Relaxed structures from a DFT study of HNMe2 adsorbed on GaAs(110), with one OH on each top Ga and one H on each top As

They can include metastable forms and reference structures, such as a clean host or a free molecule. Learned potentials proposed many of the starting structures, and made any amorphous part.

A slab (As30C2Ga30H31NO12), relaxed in r2SCAN+rVV10 with the first 42 atoms held:
106
Lattice="11.9803 0 0 0 11.2952 0 0 0 33" pbc="T T F"
H 0.693 4.458 5.005
H 4.683 4.457 5.003
H 8.671 4.458 5
H 0.688 10.106 5.002
H 4.677 10.106 5
H 8.676 10.107 5.001
O 3.862 4.509 5.504
O 7.853 4.507 5.505
O 11.853 4.505 5.507
O 3.858 10.156 5.505
O 7.857 10.155 5.505
O 11.848 10.156 5.504
H 2.028 2.266 5.864
H 6.022 2.264 5.863
H 10.014 2.266 5.864
H 2.027 7.912 5.863
H 6.022 7.912 5.863
H 10.016 7.911 5.863
Ga 0.007 5.607 6.942
Ga 4 5.609 6.94
Ga 7.993 5.608 6.941
Ga 0.006 11.257 6.94
Ga 3.999 11.257 6.94
Ga 7.994 11.256 6.94
As 2.003 1.36 7.065
As 5.997 1.359 7.064
As 9.991 1.36 7.066
As 2.004 7.007 7.065
As 5.997 7.007 7.065
As 9.991 7.006 7.065
Ga 1.995 2.848 9.015
Ga 5.989 2.847 9.014
Ga 9.982 2.848 9.015
As 0 4.254 8.992
As 3.993 4.253 8.988
As 7.986 4.253 8.988
Ga 1.995 8.495 9.015
Ga 5.989 8.495 9.014
Ga 9.983 8.493 9.014
As -0.001 9.901 8.988
As 3.993 9.901 8.988
As 7.987 9.9 8.988
Ga 7.988 0.01 10.988
As 2.015 1.388 10.959
As 5.968 1.385 10.97
As 9.989 1.408 10.988
Ga -0.001 5.673 10.986
Ga 3.998 5.675 10.972
Ga 7.977 5.651 10.999
As 2.004 7.081 11.011
As 5.987 7.085 10.998
As 9.975 7.066 10.996
Ga 0.007 11.286 11.005
Ga 3.987 11.213 11.063
Ga 5.966 2.816 12.928
Ga 2.014 2.867 12.872
Ga 5.879 8.614 12.911
Ga 9.98 2.819 12.972
As 7.975 4.225 13.001
As 11.973 4.236 12.964
As 4.005 4.264 12.972
Ga 2.12 8.542 12.982
Ga 9.981 8.498 12.972
As 0.033 9.858 13.001
As 7.972 9.888 12.975
As 3.982 10.088 13.224
As 5.98 7.094 14.832
As 9.988 1.295 14.91
As 1.891 1.583 14.927
As 2.031 6.952 14.925
As 9.983 6.973 14.914
As 6.03 1.456 14.982
Ga 0.011 5.566 14.998
Ga 4.07 5.593 15.036
Ga 7.92 5.648 15.001
Ga 0.068 11.242 15.011
Ga 7.948 11.215 15.02
H 1.351 2.672 15.828
H 6.532 2.546 15.906
Ga 3.914 0.845 16.043
H 10.02 2.204 16.115
H 6.019 7.936 16.084
H 10.011 7.863 16.131
H 2.006 7.818 16.162
O 11.922 4.426 16.431
H 3.997 9.818 16.354
O 4.39 4.528 16.511
O 7.546 4.689 16.522
O 0.176 10.249 16.527
O 7.842 10.198 16.521
H 5.339 4.602 16.706
H 1.099 10.193 16.808
H 8.322 4.272 16.907
H 8.71 10.036 16.905
O 3.63 10.546 16.865
H 0.094 4.891 17.259
H 4.008 2.981 17.373
N 3.928 2.009 17.727
H 1.833 2.194 17.907
H 6.015 1.89 18.008
C 2.681 1.866 18.505
C 5.101 1.7 18.567
H 5.07 0.647 18.847
H 2.547 0.819 18.777
H 2.733 2.473 19.412
H 5.098 2.321 19.466

A slab (As30C2Ga30H31NO12), relaxed in r2SCAN+rVV10 with the first 42 atoms held:
106
Lattice="11.9803 0 0 0 11.2952 0 0 0 33" pbc="T T F"
H 0.693 4.458 5.005
H 4.683 4.457 5.003
H 8.671 4.458 5
H 0.688 10.106 5.002
H 4.677 10.106 5
H 8.676 10.107 5.001
O 3.862 4.509 5.504
O 7.853 4.507 5.505
O 11.853 4.505 5.507
O 3.858 10.156 5.505
O 7.857 10.155 5.505
O 11.848 10.156 5.504
H 2.028 2.266 5.864
H 6.022 2.264 5.863
H 10.014 2.266 5.864
H 2.027 7.912 5.863
H 6.022 7.912 5.863
H 10.016 7.911 5.863
Ga 0.007 5.607 6.942
Ga 4 5.609 6.94
Ga 7.993 5.608 6.941
Ga 0.006 11.257 6.94
Ga 3.999 11.257 6.94
Ga 7.994 11.256 6.94
As 2.003 1.36 7.065
As 5.997 1.359 7.064
As 9.991 1.36 7.066
As 2.004 7.007 7.065
As 5.997 7.007 7.065
As 9.991 7.006 7.065
Ga 1.995 2.848 9.015
Ga 5.989 2.847 9.014
Ga 9.982 2.848 9.015
As 0 4.254 8.992
As 3.993 4.253 8.988
As 7.986 4.253 8.988
Ga 1.995 8.495 9.015
Ga 5.989 8.495 9.014
Ga 9.983 8.493 9.014
As -0.001 9.901 8.988
As 3.993 9.901 8.988
As 7.987 9.9 8.988
Ga 7.987 0.009 10.988
As 2.014 1.387 10.96
As 5.968 1.385 10.97
As 9.989 1.407 10.987
Ga 0.001 5.673 10.985
Ga 3.998 5.674 10.972
Ga 7.978 5.653 10.998
As 2.004 7.082 11.011
As 5.987 7.084 10.998
As 9.976 7.066 10.996
Ga 0.006 11.285 11.005
Ga 3.986 11.213 11.063
Ga 5.968 2.817 12.926
Ga 2.014 2.864 12.875
Ga 5.878 8.61 12.914
Ga 9.98 2.822 12.968
As 7.975 4.227 12.999
As 11.974 4.235 12.963
As 4.004 4.262 12.972
Ga 2.118 8.544 12.982
Ga 9.98 8.496 12.974
As 0.032 9.858 13.002
As 7.972 9.887 12.976
As 3.983 10.088 13.224
As 5.976 7.088 14.836
As 9.989 1.302 14.907
As 1.9 1.573 14.929
As 2.025 6.954 14.923
As 9.979 6.972 14.915
As 6.042 1.46 14.981
Ga 0.006 5.565 14.998
Ga 4.06 5.593 15.034
Ga 7.918 5.644 15.003
Ga 0.064 11.246 15.011
Ga 7.956 11.215 15.019
H 1.372 2.662 15.84
H 6.546 2.552 15.9
Ga 3.93 0.835 16.036
H 10.021 2.21 16.112
H 6.015 7.93 16.087
H 10.008 7.863 16.131
H 2.007 7.818 16.161
O 11.916 4.417 16.424
H 4.064 9.812 16.352
O 4.352 4.526 16.513
O 7.554 4.675 16.52
O 7.858 10.194 16.518
O 0.143 10.258 16.534
H 5.297 4.593 16.723
H 1.062 10.175 16.82
H 8.339 4.274 16.906
H 8.726 10.048 16.907
O 3.678 10.533 16.86
H 0.111 4.872 17.254
H 3.898 2.97 17.376
N 3.893 1.995 17.726
H 1.79 1.946 17.919
H 5.979 2.122 17.999
C 2.675 1.738 18.519
C 5.101 1.791 18.55
H 2.665 0.691 18.818
H 5.203 0.731 18.781
H 2.661 2.373 19.408
H 5.028 2.363 19.478

A slab (As30C2Ga30H31NO12), relaxed in r2SCAN+rVV10 with the first 42 atoms held:
106
Lattice="11.9803 0 0 0 11.2952 0 0 0 33" pbc="T T F"
H 0.693 4.458 5.005
H 4.683 4.457 5.003
H 8.671 4.458 5
H 0.688 10.106 5.002
H 4.677 10.106 5
H 8.676 10.107 5.001
O 3.862 4.509 5.504
O 7.853 4.507 5.505
O 11.853 4.505 5.507
O 3.858 10.156 5.505
O 7.857 10.155 5.505
O 11.848 10.156 5.504
H 2.028 2.266 5.864
H 6.022 2.264 5.863
H 10.014 2.266 5.864
H 2.027 7.912 5.863
H 6.022 7.912 5.863
H 10.016 7.911 5.863
Ga 0.007 5.607 6.942
Ga 4 5.609 6.94
Ga 7.993 5.608 6.941
Ga 0.006 11.257 6.94
Ga 3.999 11.257 6.94
Ga 7.994 11.256 6.94
As 2.003 1.36 7.065
As 5.997 1.359 7.064
As 9.991 1.36 7.066
As 2.004 7.007 7.065
As 5.997 7.007 7.065
As 9.991 7.006 7.065
Ga 1.995 2.848 9.015
Ga 5.989 2.847 9.014
Ga 9.982 2.848 9.015
As 0 4.254 8.992
As 3.993 4.253 8.988
As 7.986 4.253 8.988
Ga 1.995 8.495 9.015
Ga 5.989 8.495 9.014
Ga 9.983 8.493 9.014
As -0.001 9.901 8.988
As 3.993 9.901 8.988
As 7.987 9.9 8.988
Ga 7.988 0.009 10.988
As 2.015 1.388 10.961
As 5.968 1.385 10.969
As 9.989 1.407 10.988
Ga 0.001 5.673 10.985
Ga 3.998 5.674 10.972
Ga 7.978 5.653 10.998
As 2.005 7.082 11.011
As 5.988 7.085 10.998
As 9.977 7.067 10.996
Ga 0.007 11.285 11.005
Ga 3.986 11.213 11.063
Ga 5.968 2.818 12.923
Ga 2.014 2.865 12.876
Ga 5.88 8.612 12.913
Ga 9.98 2.821 12.969
As 7.977 4.227 12.998
As 11.974 4.235 12.963
As 4.005 4.263 12.972
Ga 2.119 8.544 12.983
Ga 9.982 8.497 12.974
As 0.033 9.859 13.003
As 7.973 9.887 12.976
As 3.983 10.088 13.224
As 5.978 7.09 14.835
As 9.99 1.3 14.908
As 1.899 1.577 14.932
As 2.028 6.953 14.924
As 9.982 6.973 14.915
As 6.04 1.46 14.976
Ga 0.009 5.565 14.998
Ga 4.065 5.592 15.035
Ga 7.919 5.646 15.001
Ga 0.067 11.246 15.013
Ga 7.954 11.217 15.019
H 1.369 2.666 15.841
H 6.542 2.553 15.896
Ga 3.929 0.837 16.035
H 10.022 2.209 16.113
H 6.018 7.933 16.085
H 10.01 7.863 16.131
H 2.007 7.817 16.162
H 4.042 9.811 16.343
O 11.918 4.417 16.425
O 4.368 4.525 16.511
O 7.553 4.68 16.52
O 7.846 10.203 16.522
O 0.156 10.255 16.533
H 5.314 4.595 16.716
H 1.076 10.182 16.817
H 8.334 4.27 16.904
H 8.714 10.04 16.906
O 3.669 10.534 16.857
H 0.1 4.875 17.255
H 3.944 2.968 17.379
N 3.919 1.992 17.727
H 1.818 2.018 17.932
H 6.011 2.041 17.987
C 2.697 1.767 18.523
C 5.124 1.751 18.546
H 2.649 0.716 18.807
H 5.185 0.69 18.786
H 2.712 2.388 19.422
H 5.077 2.335 19.469

A slab (As30C2Ga30H31NO12), relaxed in r2SCAN+rVV10 with the first 42 atoms held:
106
Lattice="11.9803 0 0 0 11.2952 0 0 0 33" pbc="T T F"
H 0.693 4.458 5.005
H 4.683 4.457 5.003
H 8.671 4.458 5
H 0.688 10.106 5.002
H 4.677 10.106 5
H 8.676 10.107 5.001
O 3.862 4.509 5.504
O 7.853 4.507 5.505
O 11.853 4.505 5.507
O 3.858 10.156 5.505
O 7.857 10.155 5.505
O 11.848 10.156 5.504
H 2.028 2.266 5.864
H 6.022 2.264 5.863
H 10.014 2.266 5.864
H 2.027 7.912 5.863
H 6.022 7.912 5.863
H 10.016 7.911 5.863
Ga 0.007 5.607 6.942
Ga 4 5.609 6.94
Ga 7.993 5.608 6.941
Ga 0.006 11.257 6.94
Ga 3.999 11.257 6.94
Ga 7.994 11.256 6.94
As 2.003 1.36 7.065
As 5.997 1.359 7.064
As 9.991 1.36 7.066
As 2.004 7.007 7.065
As 5.997 7.007 7.065
As 9.991 7.006 7.065
Ga 1.995 2.848 9.015
Ga 5.989 2.847 9.014
Ga 9.982 2.848 9.015
As 0 4.254 8.992
As 3.993 4.253 8.988
As 7.986 4.253 8.988
Ga 1.995 8.495 9.015
Ga 5.989 8.495 9.014
Ga 9.983 8.493 9.014
As -0.001 9.901 8.988
As 3.993 9.901 8.988
As 7.987 9.9 8.988
Ga -0.001 0 10.996
Ga 3.989 0.004 10.989
Ga 7.986 0.003 10.993
As 1.994 1.418 10.994
As 5.989 1.414 10.998
As 9.983 1.419 10.989
Ga 3.995 5.635 11.004
Ga 7.975 5.647 10.995
Ga 0.005 5.66 10.988
As 2.003 7.062 10.993
As 5.985 7.063 10.987
As 9.979 7.059 10.994
Ga 9.984 2.893 12.934
Ga 5.98 8.51 12.95
Ga 1.99 2.838 12.982
Ga 5.989 2.801 13.011
As 3.999 4.23 13.014
As 0.011 4.27 12.99
As 7.964 4.253 13.004
Ga 2.002 8.493 12.971
Ga 9.981 8.49 12.973
As 0 9.896 13.002
As 3.987 9.91 12.991
As 7.989 9.901 12.998
As 1.996 1.345 14.93
As 9.99 1.426 14.869
As 2.002 7.008 14.926
As 5.982 7.029 14.893
As 9.981 6.999 14.923
As 5.985 1.282 14.972
Ga 0.003 5.611 15.047
Ga 3.999 5.613 15.046
Ga 7.968 5.624 15.046
Ga 8.05 11.264 15.041
Ga 11.946 11.287 15.03
Ga 3.955 11.184 15.096
H 2.006 2.252 16.132
H 10.023 2.308 16.087
H 2.061 7.926 16.118
H 9.997 7.904 16.124
H 5.973 7.954 16.08
H 6.027 2.217 16.152
O 11.847 4.51 16.484
O 3.918 4.555 16.517
O 7.76 4.566 16.509
O 3.7 10.044 16.452
O 8.261 10.192 16.503
O 11.607 10.251 16.488
H 9.193 10.17 16.763
H 4.784 4.449 16.926
H 0.695 4.437 16.969
H 8.59 4.408 16.97
H 4.519 9.902 17.012
H 0.425 9.992 16.96
H 6.759 9.722 17.677
N 5.845 9.749 18.131
H 6.005 0.535 18.269
H 5.792 7.664 18.364
C 5.752 10.981 18.905
C 5.644 8.567 18.959
H 4.618 8.557 19.335
H 4.727 11.115 19.259
H 6.324 8.53 19.821
H 6.421 10.988 19.776

A slab (As30C2Ga30H31NO12), relaxed in r2SCAN+rVV10 with the first 42 atoms held:
106
Lattice="11.9803 0 0 0 11.2952 0 0 0 33" pbc="T T F"
H 0.693 4.458 5.005
H 4.683 4.457 5.003
H 8.671 4.458 5
H 0.688 10.106 5.002
H 4.677 10.106 5
H 8.676 10.107 5.001
O 3.862 4.509 5.504
O 7.853 4.507 5.505
O 11.853 4.505 5.507
O 3.858 10.156 5.505
O 7.857 10.155 5.505
O 11.848 10.156 5.504
H 2.028 2.266 5.864
H 6.022 2.264 5.863
H 10.014 2.266 5.864
H 2.027 7.912 5.863
H 6.022 7.912 5.863
H 10.016 7.911 5.863
Ga 0.007 5.607 6.942
Ga 4 5.609 6.94
Ga 7.993 5.608 6.941
Ga 0.006 11.257 6.94
Ga 3.999 11.257 6.94
Ga 7.994 11.256 6.94
As 2.003 1.36 7.065
As 5.997 1.359 7.064
As 9.991 1.36 7.066
As 2.004 7.007 7.065
As 5.997 7.007 7.065
As 9.991 7.006 7.065
Ga 1.995 2.848 9.015
Ga 5.989 2.847 9.014
Ga 9.982 2.848 9.015
As 0 4.254 8.992
As 3.993 4.253 8.988
As 7.986 4.253 8.988
Ga 1.995 8.495 9.015
Ga 5.989 8.495 9.014
Ga 9.983 8.493 9.014
As -0.001 9.901 8.988
As 3.993 9.901 8.988
As 7.987 9.9 8.988
Ga 3.992 0.001 10.987
Ga 11.978 0.006 10.998
As 1.997 1.417 11.005
As 5.992 1.409 10.991
As 9.975 1.423 10.993
Ga 4.006 5.637 11.001
Ga 0.013 5.669 10.98
Ga 7.963 5.661 10.985
As 2.011 7.066 10.99
As 5.983 7.078 11.003
As 9.979 7.06 10.991
Ga 7.985 11.287 10.998
Ga 9.967 2.959 12.893
Ga 2.011 2.844 12.992
Ga 5.999 2.858 12.952
As 0.025 4.274 12.978
As 4.002 4.259 13.023
As 7.952 4.315 13.014
Ga 1.998 8.476 12.984
Ga 9.974 8.469 12.987
As 4.015 9.857 12.962
As 7.969 9.864 12.987
As 11.975 9.88 13.001
Ga 5.989 8.379 13.086
As 10 1.489 14.818
Ga 8.083 0.011 14.946
As 6.016 1.334 14.912
As 2.024 6.949 14.911
As 9.922 6.96 14.922
As 1.992 1.311 14.95
Ga 11.952 5.613 15.031
Ga 4.174 5.68 15.043
Ga 4.008 11.226 14.965
Ga 11.895 11.285 15.003
Ga 7.77 5.721 15.066
As 5.957 7.295 15.244
H 6.016 2.265 16.097
H 10.013 2.323 16.07
H 1.988 7.884 16.102
H 9.993 7.899 16.101
H 2.05 2.203 16.163
H 4.124 9.199 16.153
O 4.047 4.512 16.447
O 11.855 4.539 16.497
O 7.67 4.586 16.5
O 4.079 10.116 16.461
O 11.392 10.342 16.497
O 8.358 10.358 16.512
H 8.534 4.24 16.747
H 0.003 9.615 16.713
H 9.312 10.261 16.677
H 0.749 4.355 16.855
H 4.898 4.475 16.899
H 5.429 10.083 17.396
H 7.14 10.101 17.468
N 6.255 10.07 18.061
H 6.243 0.865 18.226
H 6.273 7.981 18.161
C 6.226 8.824 18.849
C 6.205 11.294 18.883
H 5.303 8.78 19.425
H 5.28 0.015 19.457
H 7.083 8.802 19.521
H 7.061 0.019 19.556

A slab (As30C2Ga30H31NO12), relaxed in r2SCAN+rVV10 with the first 42 atoms held:
106
Lattice="11.9803 0 0 0 11.2952 0 0 0 33" pbc="T T F"
H 0.693 4.458 5.005
H 4.683 4.457 5.003
H 8.671 4.458 5
H 0.688 10.106 5.002
H 4.677 10.106 5
H 8.676 10.107 5.001
O 3.862 4.509 5.504
O 7.853 4.507 5.505
O 11.853 4.505 5.507
O 3.858 10.156 5.505
O 7.857 10.155 5.505
O 11.848 10.156 5.504
H 2.028 2.266 5.864
H 6.022 2.264 5.863
H 10.014 2.266 5.864
H 2.027 7.912 5.863
H 6.022 7.912 5.863
H 10.016 7.911 5.863
Ga 0.007 5.607 6.942
Ga 4 5.609 6.94
Ga 7.993 5.608 6.941
Ga 0.006 11.257 6.94
Ga 3.999 11.257 6.94
Ga 7.994 11.256 6.94
As 2.003 1.36 7.065
As 5.997 1.359 7.064
As 9.991 1.36 7.066
As 2.004 7.007 7.065
As 5.997 7.007 7.065
As 9.991 7.006 7.065
Ga 1.995 2.848 9.015
Ga 5.989 2.847 9.014
Ga 9.982 2.848 9.015
As 0 4.254 8.992
As 3.993 4.253 8.988
As 7.986 4.253 8.988
Ga 1.995 8.495 9.015
Ga 5.989 8.495 9.014
Ga 9.983 8.493 9.014
As -0.001 9.901 8.988
As 3.993 9.901 8.988
As 7.987 9.9 8.988
Ga 7.984 0.005 10.998
Ga 11.978 0 10.988
As 1.998 1.409 10.992
As 5.982 1.422 10.992
As 9.984 1.416 11.005
Ga 0.013 5.638 11.004
Ga 3.971 5.66 10.985
Ga 7.999 5.668 10.977
As 1.99 7.077 11.003
As 5.986 7.059 10.99
As 9.997 7.066 10.99
Ga 3.991 11.287 10.998
Ga 5.974 2.957 12.892
Ga 9.998 2.843 12.992
Ga 2.006 2.856 12.955
As 0.009 4.257 13.024
As 3.959 4.314 13.014
As 8.012 4.272 12.975
Ga 5.981 8.468 12.986
Ga 9.984 8.475 12.983
As 0.02 9.857 12.963
As 3.976 9.863 12.987
As 7.981 9.88 13.001
Ga 1.995 8.38 13.084
As 6.007 1.488 14.818
Ga 4.091 0.01 14.947
As 2.023 1.331 14.915
As 10.01 6.949 14.91
As 5.929 6.959 14.921
As 9.98 1.31 14.951
Ga 7.958 5.611 15.028
Ga 0.178 5.679 15.044
Ga 0.015 11.224 14.969
Ga 7.902 11.284 15.003
Ga 3.777 5.72 15.065
As 1.963 7.293 15.239
H 2.023 2.259 16.103
H 6.02 2.323 16.07
H 6.002 7.898 16.1
H 9.969 7.882 16.102
H 10.037 2.203 16.163
H 0.108 9.194 16.153
O 0.049 4.514 16.451
O 7.863 4.536 16.494
O 3.674 4.59 16.502
O 0.084 10.111 16.463
O 7.399 10.339 16.496
O 4.369 10.357 16.513
H 4.535 4.235 16.745
H 7.993 9.615 16.713
H 5.323 10.257 16.674
H 8.738 4.354 16.853
H 0.902 4.47 16.897
H 1.443 10.032 17.39
H 3.154 10.065 17.462
H 2.312 7.925 18.132
N 2.269 10.016 18.055
H 2.234 0.807 18.243
C 2.254 8.76 18.829
C 2.203 11.229 18.891
H 1.331 8.698 19.404
H 3.11 8.742 19.502
H 1.276 11.229 19.461
H 3.056 11.25 19.567

A slab (As30C2Ga30H31NO12), relaxed in r2SCAN+rVV10 with the first 42 atoms held:
106
Lattice="11.9803 0 0 0 11.2952 0 0 0 33" pbc="T T F"
H 0.693 4.458 5.005
H 4.683 4.457 5.003
H 8.671 4.458 5
H 0.688 10.106 5.002
H 4.677 10.106 5
H 8.676 10.107 5.001
O 3.862 4.509 5.504
O 7.853 4.507 5.505
O 11.853 4.505 5.507
O 3.858 10.156 5.505
O 7.857 10.155 5.505
O 11.848 10.156 5.504
H 2.028 2.266 5.864
H 6.022 2.264 5.863
H 10.014 2.266 5.864
H 2.027 7.912 5.863
H 6.022 7.912 5.863
H 10.016 7.911 5.863
Ga 0.007 5.607 6.942
Ga 4 5.609 6.94
Ga 7.993 5.608 6.941
Ga 0.006 11.257 6.94
Ga 3.999 11.257 6.94
Ga 7.994 11.256 6.94
As 2.003 1.36 7.065
As 5.997 1.359 7.064
As 9.991 1.36 7.066
As 2.004 7.007 7.065
As 5.997 7.007 7.065
As 9.991 7.006 7.065
Ga 1.995 2.848 9.015
Ga 5.989 2.847 9.014
Ga 9.982 2.848 9.015
As 0 4.254 8.992
As 3.993 4.253 8.988
As 7.986 4.253 8.988
Ga 1.995 8.495 9.015
Ga 5.989 8.495 9.014
Ga 9.983 8.493 9.014
As -0.001 9.901 8.988
As 3.993 9.901 8.988
As 7.987 9.9 8.988
Ga 0.004 0.019 10.979
Ga 4.009 0.005 10.987
Ga 7.964 0.007 10.988
As 2.004 1.414 10.993
As 5.988 1.433 11.016
As 9.976 1.415 10.981
Ga 3.998 5.624 11.01
Ga 7.972 5.643 10.999
Ga 0.009 5.667 10.989
As 2.011 7.066 10.997
As 5.984 7.058 10.987
As 9.974 7.063 10.993
Ga 9.978 2.91 12.908
Ga 9.967 8.547 12.932
Ga 1.993 2.805 13.002
As 4.011 4.186 12.996
As 7.945 4.237 12.992
As 0.021 4.257 12.98
Ga 2.003 8.519 12.959
Ga 6.003 8.486 12.961
As 0.001 9.916 12.985
As 4.013 9.902 12.999
As 7.968 9.938 13.013
Ga 5.999 2.716 13.12
As 9.951 1.461 14.839
As 2.009 1.273 14.942
As 5.987 6.944 14.893
As 1.986 6.985 14.893
As 9.969 7.053 14.855
Ga 11.877 0.009 15.004
Ga 4.181 0.051 14.981
Ga 7.897 0.129 14.993
Ga 3.965 5.546 15.019
Ga 8.027 5.588 15.036
Ga 11.924 5.623 15.009
As 5.994 1.603 15.294
H 10.003 2.367 16.04
H 2.021 2.221 16.116
H 1.989 7.855 16.135
H 5.973 7.865 16.088
H 9.984 7.916 16.089
H 3.695 9.363 16.259
O 3.76 4.572 16.537
O 11.694 4.653 16.529
O 4.166 10.179 16.456
O 8.255 10.309 16.454
O 11.39 10.31 16.47
H 4.457 3.909 16.618
O 8.132 4.651 16.582
H 9.212 10.229 16.603
H 0.024 9.605 16.693
H 9.056 4.557 16.846
H 0.543 4.298 16.865
H 5.436 10.086 17.467
H 7.14 10.175 17.51
N 6.263 10.127 18.13
H 6.155 0.922 18.236
H 6.417 8.038 18.305
C 6.169 0.075 18.921
C 6.304 8.905 18.953
H 5.253 0.063 19.511
H 5.381 8.816 19.525
H 7.034 0.152 19.578
H 7.152 8.956 19.635
